Calculated properties

crystal  space group  method  result
RhPd5  P4/mmm  r2SCAN  K0 190 GPa
CuZnAl4  #141  r2SCAN  intensity reflection coefficient at 450 nm 76 %; intensity reflection coefficient at 550 nm 57 %; intensity reflection coefficient at 633 nm 43 %; intensity reflection coefficient at 650 nm 41 %
Li3Hg  #225  r2SCAN  ratio of absorption cross-section to particle volume for a small sphere suspended in water at wavelengths of 400 to 700 nm 51 μm²/μm³; ratio of absorption cross-section to particle volume for a small sphere suspended in water at wavelengths of 700 to 1350 nm 1.6 μm²/μm³
HfVP  #62  r2SCAN  elastic constant C44 146 GPa; elastic constant C55 109 GPa; elastic constant C66 165 GPa